Computed values

compound; case; theory; remark; result
corundum (Al2O3); Ge-vacancy pair (Ge_Al–V_O), charge 0, spin 1/2, about C1 symmetry, nucleus: O with 3 Al at 1.82 to 1.93 Å and 1 Ge at 2.05 Å, 2.05 Å from the atom with the most spin; HSE; -; p-projected spin magnetization within the atom's PAW sphere 0.056 electrons
amorphous oxide with a metal composition of In:Ga:Zn = 5:1:3; "O atom (bonded to 4 In; 2.94 Å from the defect) at an O vacancy holding two H (charge 0; as two H on metals; the missing O was bonded to 2 In and 1 Zn; nearest metals In at 2.1 Å, In at 2.1 Å, Zn at 2.2 Å, In at 3.2 Å and Zn at 3.2 Å)"; HSE06 on r2SCAN geometries; "such values missed their lab check; a learned potential made the glass"; ¹⁷O quadrupole coupling constant (C_Q) -2.52 MHz
gaseous TiF3⁻; singlet, anion of: titanium trifluoride; ωB97X-D3(BJ); -; "Ti partial atomic charge (Hirshfeld) 0.09 e; Hirshfeld charge per F atom -0.37 e"
otherwise H-terminated Si(111); reaction BH3(g) → BH2* + H* (dissociative adsorption) at two neighbouring top atoms (bare Si and bare Si), periodic surface cell, 1.15 nm²; RPBE//r2SCAN+rVV10; not checked against measurements; "adsorption energy prior to reaction, negative for binding -1.09 eV; energy of reaction, from isolated reactants to product -1.95 eV"
orthorhombic Hf0.5Zr0.5O2 between W(001) electrodes with 6.0 more O per nm²; mean line of the regular Zr atoms 3 to 5.5 Å from the metal in the orthorhombic Hf0.5Zr0.5O2 in a stack; PBEsol on r2SCAN geometries; "one small model of the interface; the stack has a lower, rebuilt form"; std. dev. over atoms of the initial-state Zr 3d BE shift 0.20 eV
the gas-phase dissociative ionization e⁻ + HO2 → O2 + H⁺ + 2 e⁻; parent molecule: hydroperoxyl radical; PBE0-D3(BJ)//ωB97X-D3(BJ); not checked against measurements; thermochemical reaction threshold ΔE(0 K) 15.56 eV
the gas-phase reaction cyclo[C(CH2CH3)(SiH3)CHCHCHCH] → cyclo[CH(CH2CH3)CHCHCHCH] + SiH2; -; rev-vdW-DF2//PBE0-D3(BJ); "the same calculation in ωB97M-V missed its lab check on main-group barriers; the saddle lies below the separated products"; single-step activation enthalpy at 298 K 239.7 kJ mol⁻¹
amorphous SiBCN with 8% H (modelled as Si28B24N54C8H10); reaction B-C + H2 → B-H + H-C of one molecule with one B-C bond, at the bond with the lowest transition state found; r2SCAN on r2SCAN+rVV10 geometries; "barely checked against measurements; the glass is a bond-switching model; this glass's gap and easiest reactions may be those of defects; probably about 0.2 eV too low, to judge by coupled cluster on molecules"; ETS − E(lowest state of the molecule beside the bond) 0.60 eV
decomposition of chemisorbed or physisorbed CH3CH2CH3 to surface-bound CH3CHCH3 and H on N/Ti-terminated TiN(100); -; harmonic transition-state theory on optB88-vdW//rev-vdW-DF2; the same calculation in rev-vdW-DF2 missed its lab check on barriers; "200 °C forward rate constant, log10(k/s⁻¹) -3.3; 300 °C forward rate constant, log10(k/s⁻¹) -0.7; 400 °C forward rate constant, log10(k/s⁻¹) 1.1; log10 of the reverse rate coefficient in s⁻¹ per surface site at 300 °C, for unit coverages of the reacting species 7.5; reactive sticking coefficient at 300 °C (log10) -12.4"
gas-phase reaction Hf(CH3O)(MeCp)2(CH3) → Hf(CH3O)(MeCp)(CH3) + MeCp; -; rev-vdW-DF2//PBE0-D3(BJ); not checked against measurements; ΔH_rxn at 298 K 369.2 kJ mol⁻¹
bare RuAl(110); "surface Ru atom (bonded to H, 6 Al and 4 Ru; 0.1 Å above the adsorbate-free surface's top heavy atom; one of 2 alike) beside intact adsorbed SiMe3(NHSiMe3), coverage 1.00 per nm²"; PBEsol ΔSCF on r2SCAN+rVV10 geometries; "its lab check passed, but had no case like this; at best metastable, as a reacted form is lower"; XPS chemical shift of Ru 3d5/2 from the substrate component -0.05 eV
one Pt atom on free-standing monolayer 1T-PtSe2 with one Pt vacancy; -; HSE06+rVV10 on r2SCAN+rVV10 geometries; the same calculation in r2SCAN+rVV10 missed its lab check; "penetration transition-state energy vs. free atom -3.05 eV; ETS for penetration vs. adatom on the pristine sheet 0.13 eV"
the gas-phase reaction TiCl3(OSiH3) → TiCl3 + OSiH3; -; PBE0-D3(BJ); not checked against measurements; "bond dissociation enthalpy at 298 K 439.2 kJ mol⁻¹; reaction entropy change at 298 K, 1 bar 169 J/(mol K)"
low-density non-crystalline InGaZnO4 (mass density 5.24 g/cm³); "O atom (bonded to 2 In and 2 Zn; to 1 In and 2 Zn without the defect; 3.11 Å from the defect) at an O vacancy (charge 0; the missing O was bonded to 3 In and 1 Zn; nearest metals In at 1.5 Å, In at 2.0 Å, Zn at 2.8 Å, In at 2.8 Å and In at 3.3 Å)"; LAK on r2SCAN geometries; "such values missed their lab check; a learned potential made the glass"; ¹⁷O quadrupole coupling constant (C_Q) 1.11 MHz
elementary step W(CH3)2(ads) + H(ads) → W(CH3)(ads) + CH4(ads) on tetragonal WSi2(112) with Si termination; -; rev-vdW-DF2; this method puts whole depositions too far uphill; ΔrE for separately adsorbed species 0.29 eV
interstitial Ru in a-SiN:H with 20 at.% H; ensemble mean over amorphous models, lowest-energy site in each; PBEsol on r2SCAN geometries; "not checked against measurements; the glass is a bond-switching model"; "ε(+/2+) − Ev 0.82 eV; ε(0/+) − Ev 0.95 eV"